First-principles data

| Crystal | Symmetry | System | Theory | Remark | Result | observed |
|---|---|---|---|---|---|---|
| BaSeO3 (barium selenite) | P21/m | (010)-oriented surface, t_film = 5.6 Å | HSE06@PBE | - | calculated band gap 5.8 eV | - |
| CdO (cadmium(II) oxide) | Fm-3m | (001)-oriented surface, t_film = 21.2 Å | PBE+D3(BJ) | doubtful: it includes the strain energy of another functional's geometry | surface energy 0.8 J/m2 | CdO (Fm-3m): mean surface energy 0.5 J/m² (rough surface enthalpy from heat of dissolution of powder, heat of solution calorimetry) |